Calculated properties

1. amorphous 2:1:3 indium-gallium-zinc oxide, O atom (bonded to 2 In, 1 Ga and 1 Zn; 3.64 Å from the defect) at interstitial H (charge +1; as a hydroxyl; nearest metals Zn at 2.6 Å, Ga at 2.8 Å, In at 2.8 Å, In at 2.8 Å and Ga at 2.9 Å): LAK on r²SCAN geometries (remark: such values missed their lab check; a learned potential made the glass; includes a lasting rearrangement of the glass) ¹⁷O quadrupole coupling C_Q (eQV_zz/h) 3.93 MHz
2. wurtzite gallium mononitride, Fe substitutional on Ga next to an As substitutional on N, charge -1, spin 2, about C1 symmetry, nucleus: Fe with 3 N at 1.98 to 2.08 Å and 1 As at 2.31 Å, part of the defect and with the most spin: r²SCAN on HSE06 geometries (remark: transition-metal guests' couplings missed their lab check; the orbital term is left out, and may be large) ⁵⁷Fe isotropic HFC constant -7.46 MHz, axial component T of the ⁵⁷Fe hyperfine tensor (A∥ = a_iso + 2T) 4.98 MHz
3. wurtzite aluminium nitride, Zr substitutional on Al next to a Ge substitutional on Al, charge -1, spin 1/2, about Cs symmetry, nucleus: Zr with 4 N at 2.01 to 2.28 Å and 1 Ge at 2.60 Å, part of the defect and with the most spin: HSE (remark: hardly checked against measurements for such a metal; much of the isotropic part may be the PAW potential's error; the isotropic part is numerically unsure by about 3 MHz; the orbital term is left out, and may be large; the isotropic part lacks core polarization) ⁹¹Zr Fermi contact term A_iso 56.1 MHz
4. dissociation of adsorbed H2O2 into 2 adsorbed OH on Mo(110) with 4.5 preadsorbed N(CH3)2 per nm², simulation cell of 1.12 nm² in the surface plane: RPBE//rev-vdW-DF2 (remark: not checked against measurements) surface reaction energy ΔE, each adsorbate in its own cell -4.44 eV